Simulation summary

PET-OMAD-S (machine-learned potential) run on Mg3ZnW4O16 [#5] finished: GH = 58.93 GPa, Young's modulus (Voigt–Reuss–Hill average) = 155.5 GPa, Γ-point frequency of the computational cell's topmost phonon branch = 892.9 cm-1, formation energy referenced to the P2/c phases of ZnWO4 and MgWO4 = -0.216 meV per atom, Poisson's ratio (Voigt–Reuss–Hill average) = 0.319, longitudinal sound speed in the polycrystalline material = 5.580 km s⁻¹
SevenNet-0 (machine-learned potential) run on Mn3Cu4Ge2 [#189] finished: GH = 37.80 GPa, Young's modulus (Voigt–Reuss–Hill average) = 99.54 GPa, single-crystal elastic constant C11 = 139.4 GPa, single-crystal elastic constant C12 = 70.26 GPa, single-crystal elastic constant C13 = 65.39 GPa, single-crystal elastic constant C33 = 134.1 GPa